First-principles data

r²SCAN + Boltzmann transport with a constant relaxation time run on Cu2ScAl [Fm-3m], r2SCAN structure (remark: this method missed its lab check on Hall coefficients for a constant mean free path) finished: normal Hall coefficient at 295 K (low field, negative for n-type conduction) = 0.240 ×10⁻¹⁰ m³/C
harmonic transition-state theory on rev-vdW-DF2 run on C₆H₆(ad) → cyclo-CCHCHCHCHCH(ad) + H(ad) on nickel (111) (remark: this method missed its lab check on barriers) finished: log10 kf(200 °C) in s⁻¹ = 1.9, log10 kf(300 °C) in s⁻¹ = 4.0, log10 kf(400 °C) in s⁻¹ = 5.5, log10(k_rev/s⁻¹) at 300 °C, per site at unit coverages = 9.3, log10 of the reaction probability per incident gas molecule at 300 °C = 0.0
r²SCAN+rVV10//rev-vdW-DF2 run on CH₃O* decomposition to CH₃* + O* over Mo/N-terminated β-Mo₂N(001) (remark: the same calculation in rev-vdW-DF2 missed its lab check) finished: barrier height from the adsorbed reactant to the transition state = 1.52 eV
RPBE + dilute-defect thermodynamics run on cubic RhSi [P2₁3], 0.2 atomic percent excess silicon (remark: the same calculation in r2SCAN missed its lab check on diffusion in compounds; a lower path may exist) finished: Q_eff (300 °C, Si antisite-vacancy pair, formation + migration) = 3.86 eV, effective diffusion activation energy at 300 °C, divacancy mechanism, including formation and migration terms = 3.06 eV
r²SCAN+rVV10 run on Y-doped wurtzite Al₀.₇₅Sc₀.₂₅N with Y on 16.7% of cation sites, +3% biaxially strained (0001) film, disorder represented by a single Al₂₈Sc₁₂Y₈N₄₈ SQS, concerted polarization flip through the flat-layered hexagonal structure (remark: this method missed its lab check; real films switch at far lower fields) finished: intrinsic coercive field from max. dE/dP along the path, forward switching = 12.1 MV/cm, Ec (intrinsic, max. path slope, backward) = 12.6 MV/cm
RPBE//rev-vdW-DF2 run on the reaction CCCCC* → CCC* + C2* on Ru(10-15) finished: barrier height from the adsorbed reactant to the transition state = 0.80 eV
rev-vdW-DF2 run on CF₂CCHC(CF₂)O(ads) → CFCCHC(CF₂)O(ads) + F(ads) on Al-terminated θ-phase CuAl₂(001) finished: d(C–F) at the transition state for the bond being cleaved = 1.56 Å, TS imaginary mode frequency with a frozen slab (absolute value) = 101 cm⁻¹, net Bader charge of the adsorbate at the transition state = -3.86 e, change in forward activation energy on including zero-point energy = -0.02 eV
RPBE run on interstitially N-doped (101) twin boundary of C54-TiSi₂, solute loading 1.24 atoms nm⁻², a the shortest axis, c the longest (remark: not checked against measurements) finished: ΔE_seg, most stable site, referenced to the like site in bulk TiSi₂ (negative for binding) = -0.38 eV
rev-vdW-DF2//r²SCAN+rVV10 run on clean W(110), reaction [CH3S]* + HfCl4 → Cl* + [CH3S]HfCl3 at a full inhibitor layer of methanethiol (bound by MeSH → CH3S* + ½ H2; 8.1 per nm²), 1.48 nm² surface unit cell (remark: not checked against measurements; from a constrained structure, not a true saddle) finished: TS energy relative to separated reactants = 1.64 eV, activation barrier relative to the adsorbed state = 2.03 eV
DFT-r2SCAN run on interstitial O₂ molecule in 1:1:4 amorphous In-Ga-Zn oxide (ratio In:Ga:Zn), void-adjacent sites (mean), Fermi energy at the CB minimum, w.r.t. O₂ gas (remark: a learned potential made the glass; not checked against measurements, and a related check on crystals missed; without dispersion) finished: formation energy in charge state 0 = 0.49 eV, formation energy in charge state -1 = -0.06 eV, formation energy in charge state -2 = -0.17 eV
LDA on r²SCAN+rVV10 geometries run on M-phase (P21/c) ZrO₂ (010) film with 6 layers of metal ions and vacuum on both sides, adsorbate density 1 HF/27 Å² on each face (remark: not checked against measurements) finished: specific surface energy (mean of both faces, relative to the crystal and free HF at 0 K) = 0.29 J/m², excess energy over the bulk monoclinic (P21/c) polymorph and free HF molecules at 0 K = 82.4 meV per cation, E_ads per HF on the clean slab (negative if exothermic) = -2.149 eV
HSE06-D3(BJ) on r²SCAN+rVV10 geometries run on antiparallel 2L PtS₂ at the AbC AcB → AbC BaC sliding midpoint, stacking sequence read from the bottom up, capital letters denote anions (remark: not checked against measurements; sensitive to the layer spacing, which this method didn't relax) finished: total energy relative to the AbC AcB stacking = 36.15 meV per unit cell